Computed values

The (0001) surface of In2Ga4O9 [P-3c1] was studied in PBEsol, where its surface energy equals 1.05 J/m2. Within r2SCAN, the (001) facet of Zr3Te [I-4, tetragonal] is found to have a surface energy of 1.28 J/m2. Within r2SCAN, the (100) facet of Mo7Sc16SeO48 [Fmmm, orthorhombic] (remark: may be polar) is found to have a surface energy of 1.03 J/m2. Within r²SCAN+rVV10, the (001) surface of Cs2AgTaTe4 [Fddd] is found to have a surface energy of 0.17 J/m2. Within r2SCAN, the (301) surface of CaZn2F6 [Pnma] is found to have a surface energy of 0.66 J/m2. Within r²SCAN+rVV10, the (010) surface of Ag2CdSiTeS3 [Cm] is found to have a surface energy of 0.55 J/m2. The (110) facet of ZnLi2Ge [F-43m, cubic] was studied in r²SCAN+rVV10, where its surface energy equals 0.85 J/m2. Within r²SCAN+rVV10, the (112) facet of AgNd5Se8 [I-4, tetragonal] is found to have a surface energy of 0.78 J/m2. The (010) facet of Co3Mn5 [Cmmm, orthorhombic] was studied in r2SCAN, where its surface energy equals 2.21 J/m2. The (100) facet of Zn2Ti4N [Fd-3m, cubic] was studied in r²SCAN+rVV10, where its surface energy equals 2.38 J/m2. Within r²SCAN+rVV10, the (101) facet of Cu2AgGeTe4 [I-42m, tetragonal] is found to have a surface energy of 0.53 J/m2. Within r2SCAN, the (011) facet of TaTiLuO6 [P21/c, monoclinic] is found to have a surface energy of 1.24 J/m2.